With PBE, we obtain for Cs9GdTe8 (I-4) a calculated density of 3.74 g/cc, an energy relative to the most stable decomposition products of 68 meV per atom and an E$_{coh}$ per atom of 2.63 eV per atom.

With r²SCAN, we obtain for RuTlLi$_{4}$O$_{6}$ (C2) an atomic volume of 10.2 Å^3/atom.

With r2SCAN+rVV10, we obtain for Cu13Ti5Se16 (Fmm2) (remark: the magnetic order is undecided) a largest atomic magnetic moment of 0.75 μB, a saturation magnetization of 0.02 T and an energy change from FM to the most stable non-FM ordering of 0.0 meV per magnetic atom.

With r²SCAN, we obtain for Hf6Ti7B16 (Imm2) a magnetic moment per atom of 0.00 μB per atom.